DFT results

formula	symmetry	theory	result
K2Sc2As2O	I4/mmm	r2SCAN shifted to the HSE06 gap	real part of the refractive index at 589 nm with the electric field perpendicular to c 2.94; RI at 589 nm (along c) 3.11
Ca3Ir4Ge4	Immm	r²SCAN	ε<sub>2</sub> at 0.5 eV excluding the intraband (Drude) term 53; ε<sub>2</sub> at 0.75 eV excluding the intraband (Drude) term 40; ε<sub>2</sub> at 1 eV excluding the intraband (Drude) term 24; ε<sub>2</sub> at 1.25 eV excluding the intraband (Drude) term 21; ε<sub>2</sub> at 1.5 eV excluding the intraband (Drude) term 19; ε<sub>2</sub> at 2 eV excluding the intraband (Drude) term 20
Mn2WGe	I4/mmm	r²SCAN	enthalpy of formation 0.10 eV per atom
Zr<sub>2</sub>Co<sub>5</sub>B<sub>4</sub>	Fmmm, orthorhombic	r²SCAN	volume per atom 10.4 Å³/atom
BaCa<sub>3</sub>Pt	I4mm, tetragonal	r2SCAN+rVV10	avg. Bader charge (Ba) 0.80 e; avg. Bader charge (Ca) 0.77 e; avg. Bader charge (Pt) -3.11 e
Ba<sub>3</sub>Sr<sub>2</sub>Mg<sub>2</sub>Au<sub>4</sub>	P-3m1, trigonal	r2SCAN+rVV10	calculated band gap 0.00 eV
PmCoH<sub>6</sub>	R-3m, rhombohedral	r2SCAN shifted to the HSE06 gap	real part of the refractive index at 589 nm with the electric field perpendicular to c 2.53; RI at 589 nm (along c) 2.60
La<sub>3</sub>Cu<sub>2</sub>In<sub>3</sub>	P-62m, hexagonal	r²SCAN	reflectance (λ = 450 nm) 51 %; reflectance (λ = 550 nm) 56 %; reflectance (λ = 633 nm) 61 %; reflectance (λ = 650 nm) 61 %
Na5TcO6	C2/m	r2SCAN shifted to the HSE06 gap	n(0) 2.20; optical permittivity ε<sub>opt</sub> 4.85; refractive index at 589 nm 2.43; optical birefringence (λ → ∞) 0.037; double refraction for 589 nm light 0.052; Abbe coefficient 5.7
LuScO<sub>2</sub>	R-3m, rhombohedral	r²SCAN	occupation n_5d per Lu atom 1.3; mean energy of the filled lutetium 5d states measured from the Fermi level -5.83 eV; occupation n_4f per Lu atom 14; mean energy of the filled lutetium 4f states measured from the Fermi level -5.20 eV; occupation n_3d per Sc atom 1.5; mean energy of the filled scandium 3d states measured from the Fermi level -2.46 eV
Li<sub>3</sub>Lu(BO<sub>3</sub>)<sub>2</sub>	P2<sub>1</sub>/c, monoclinic	r²SCAN	m<sub>h</sub>* (5° from a) 1.6 m₀; m* of holes at 5° from the normal to (001) 3.3 m₀; hole effective mass along the b axis 6.1 m₀
V<sub>5</sub>CrRu<sub>6</sub>	Cmmm, orthorhombic	r²SCAN	enthalpy of formation -0.26 eV per atom